In$_{2}$NAs (P3m1)
functional: DFT (LDA)
calculated band gap: 0.00 eV

CdAlGaS4 (P2), 2 + 2 superlattice
functional: HSE06@PBE
calculated band gap: 3.40 eV